Simulation summary

Mn single atom + 21.8° 5/7 tilt GB (B-B bonds) in free-standing h-BN monolayer / r2SCAN+rVV10 (remark: not checked against measurements; assumes that the spin changes freely) / Ea for penetration of the sheet from above, from the landing site 2.53 eV / permeation barrier through the sheet from the lower side, relative to the adsorption site where the atom lands 2.48 eV
Au adatom on free-standing 1L 1H-WS2 with a V_W + 3V_S defect complex of adjacent sites, cut from the upper face / HSE06+rVV10 on r2SCAN+rVV10 geometries (remark: not checked against measurements; from below, a trap on the path costs more to leave; leaving the opening costs more) / Ea for penetration of the sheet from above, from the landing site 0.39 eV / permeation barrier through the sheet from the lower side, relative to the adsorption site where the atom lands 0.28 eV
one Ir atom on an unsupported 1H-MoS2 monolayer in which a single Mo is replaced with Re / RPBE on r2SCAN+rVV10 geometries (remark: not checked against measurements) / cross-layer diffusion barrier starting at the landing site 3.70 eV
one Mn atom on a free-standing trigonal-prismatic (1H) WSe2 monolayer missing two adjacent Se atoms from its upper face / RPBE on r2SCAN+rVV10 geometries (remark: not checked against measurements) / Ea for penetration of the sheet from above, from the landing site 2.97 eV / permeation barrier through the sheet from the lower side, relative to the adsorption site where the atom lands 0.57 eV
single Al atom on freestanding pristine monolayer MoTe2 in the 1H phase / HSE06+rVV10 on r2SCAN+rVV10 geometries (remark: not checked against measurements; a trap on the path costs more to leave) / cross-layer diffusion barrier starting at the landing site 1.64 eV
one Sn atom on substrate-free monolayer 1H-WSe2 with a W-centred vacancy complex that includes all six Se neighbours, three from each face / r2SCAN+rVV10 (remark: not checked against measurements; the empty opening is metastable; the atom falls into the opening, which then holds it; leaving the opening costs more) / cross-layer diffusion barrier starting at the landing site 0.00 eV
single Ta atom on freestanding pristine monolayer WSe2 in the 1H phase / RPBE on r2SCAN+rVV10 geometries (remark: not checked against measurements; a trap on the path costs more to leave; the highest hop lies on one face, not in the crossing; assumes that the spin changes freely) / cross-layer diffusion barrier starting at the landing site 0.36 eV
single Ag atom on freestanding pristine monolayer MoSe2 in the 1H phase / RPBE on r2SCAN+rVV10 geometries (remark: not checked against measurements) / cross-layer diffusion barrier starting at the landing site 4.73 eV
one Li atom on free-standing monolayer h-BN with a single N vacancy / HSE06+rVV10 on r2SCAN+rVV10 geometries (remark: not checked against measurements) / Ea for penetration of the sheet from above, from the landing site 3.06 eV / permeation barrier through the sheet from the lower side, relative to the adsorption site where the atom lands 3.06 eV
single Mg atom on freestanding pristine monolayer NbS2 in the 1H phase / rev-vdW-DF2 (remark: not checked against measurements) / cross-layer diffusion barrier starting at the landing site 4.11 eV
one Ga atom on free-standing monolayer 1T-SnS2 with two S vacancies, one in each face and as close as they can be / HSE06+rVV10 on r2SCAN+rVV10 geometries (remark: not checked against measurements; may not be converged) / cross-layer diffusion barrier starting at the landing site 0.43 eV
Na single atom + V_S(top) + V_S(bottom), same column, in free-standing 1H-WS2 monolayer / HSE06+rVV10 on r2SCAN+rVV10 geometries (remark: not checked against measurements) / cross-layer diffusion barrier starting at the landing site 7.31 eV
1H-WSe2 monolayer, free-standing, with one top-side Se point vacancy and one Pb atom / RPBE on r2SCAN+rVV10 geometries (remark: not checked against measurements) / Ea for penetration of the sheet from above, from the landing site 7.07 eV / permeation barrier through the sheet from the lower side, relative to the adsorption site where the atom lands 5.50 eV
Co (single atom) / free-standing 1L h-BN with one V_N / RPBE on r2SCAN+rVV10 geometries (remark: not checked against measurements; leaving the opening costs more) / Ea for penetration of the sheet from above, from the landing site 3.27 eV / permeation barrier through the sheet from the lower side, relative to the adsorption site where the atom lands 3.27 eV
Mo single atom + V_S(top) + V_S(bottom), same column, in free-standing 1H-NbS2 monolayer / RPBE on rev-vdW-DF2 geometries (remark: not checked against measurements) / cross-layer diffusion barrier starting at the landing site 2.10 eV
one Rh adatom on unsupported monolayer graphene bearing a divacancy in the 555-777 configuration / HSE06+rVV10 on r2SCAN+rVV10 geometries (remark: not checked against measurements) / cross-layer diffusion barrier starting at the landing site 3.70 eV
Ru adatom on freestanding h-BN monolayer with a B vacancy, biaxially stretched by 2% / rev-vdW-DF2 on r2SCAN+rVV10 geometries (remark: not checked against measurements; leaving the opening costs more) / cross-layer diffusion barrier starting at the landing site 1.57 eV
lone In atom on free-standing graphene with a triangular tetravacancy (central C and its three neighbours missing) singly H-terminated at its 6 rim sites / HSE06+rVV10 on r2SCAN+rVV10 geometries (remark: not checked against measurements) / cross-layer diffusion barrier starting at the landing site 2.48 eV
one Mg atom on a free-standing graphene membrane with a F-terminated nanopore made by removing one six-membered ring, with 6 rim atoms bearing one F each / HSE06+rVV10 on r2SCAN+rVV10 geometries (remark: not checked against measurements; a trap on the path costs more to leave) / cross-layer diffusion barrier starting at the landing site 0.08 eV
single Sb adatom on a free-standing pristine 1T-HfS2 monolayer / RPBE on r2SCAN+rVV10 geometries (remark: not checked against measurements; may not be converged) / cross-layer diffusion barrier starting at the landing site 3.25 eV
lone Rh atom on a one-layer-thick, defect-free h-BN membrane without a substrate / HSE06+rVV10 on r2SCAN+rVV10 geometries (remark: not checked against measurements) / cross-layer diffusion barrier starting at the landing site 6.37 eV
lone aluminum adatom on suspended monolayer 1H-WSe2 with one oxygen dopant replacing an Se atom of the upper face / r2SCAN+rVV10 (remark: not checked against measurements) / Ea for penetration of the sheet from above, from the landing site 3.08 eV / permeation barrier through the sheet from the lower side, relative to the adsorption site where the atom lands 2.23 eV
single Zn atom on freestanding 1T-HfS2 monolayer with two S vacancies at nearest sites on opposite faces / RPBE on r2SCAN+rVV10 geometries (remark: not checked against measurements) / cross-layer diffusion barrier starting at the landing site 1.10 eV
1H-MoSe2 monolayer, free-standing, with one top-side Se point vacancy and one Ti atom / r2SCAN+rVV10 (remark: not checked against measurements; from below, a trap on the path costs more to leave) / Ea for penetration of the sheet from above, from the landing site 3.65 eV / permeation barrier through the sheet from the lower side, relative to the adsorption site where the atom lands 1.04 eV
isolated K atom on free-standing monolayer octahedral (1T) PtSe2 with one Pt site vacant / rev-vdW-DF2 on r2SCAN+rVV10 geometries (remark: not checked against measurements; the highest hop lies on one face, not in the crossing) / Ea for penetration of the sheet from above, from the landing site 1.22 eV / permeation barrier through the sheet from the lower side, relative to the adsorption site where the atom lands 1.43 eV
single Pd atom on freestanding 1T-PtSe2 monolayer with one Se vacancy in the top Se layer / RPBE on r2SCAN+rVV10 geometries (remark: not checked against measurements) / Ea for penetration of the sheet from above, from the landing site 3.14 eV / permeation barrier through the sheet from the lower side, relative to the adsorption site where the atom lands 1.73 eV
1H-MoSe2 monolayer, free-standing, with one top-side Se point vacancy and one K atom / RPBE on r2SCAN+rVV10 geometries (remark: not checked against measurements) / Ea for penetration of the sheet from above, from the landing site 7.84 eV / permeation barrier through the sheet from the lower side, relative to the adsorption site where the atom lands 7.41 eV
one Li atom on free-standing monolayer 1H-MoSe2 with a vacancy of one Mo and all its six Se neighbours / RPBE on r2SCAN+rVV10 geometries (remark: not checked against measurements; the top is a crossing of two electronic states; the empty opening is metastable; assumes that the spin changes freely; leaving the opening costs more) / cross-layer diffusion barrier starting at the landing site 0.05 eV / activation energy for penetration of the sheet from its lowest-energy site 0.00 eV
single Bi adatom on a free-standing pristine 1T-PtS2 monolayer / rev-vdW-DF2 on r2SCAN+rVV10 geometries (remark: not checked against measurements) / cross-layer diffusion barrier starting at the landing site 2.64 eV
one Cs atom on free-standing pristine monolayer 1T-ZrS2 / RPBE on r2SCAN+rVV10 geometries (remark: not checked against measurements; may not be converged) / cross-layer diffusion barrier starting at the landing site 6.87 eV
one Sn atom on free-standing monolayer 1H-MoSe2 with two neighbouring empty Se columns / rev-vdW-DF2 on r2SCAN+rVV10 geometries (remark: not checked against measurements; leaving the opening costs more) / cross-layer diffusion barrier starting at the landing site 1.35 eV
one Li atom on free-standing graphene with a six-atom hole (one ring) / r2SCAN+rVV10 (remark: not checked against measurements; the atom falls into the opening, which then holds it; leaving the opening costs more) / cross-layer diffusion barrier starting at the landing site 0.00 eV